At the PBEsol level, the (100) facet of BaLaAlTiO6 (P4bm) shows an ionization potential of 5.87 eV.
At the r2SCAN level, Ba2Zr2O5 (P4/mmm) shows a rigidity modulus of 79 GPa and an E-modulus of 194 GPa.
At the r2SCAN+rVV10 level, Tl3BiO3 (P-1) shows a rigidity modulus of 10 GPa and an E-modulus of 26 GPa.
At the r2SCAN+rVV10 level, the (100) facet of Cs2Cd6Te7 (P42nm) shows a surface energy σ of 0.25 J m-2.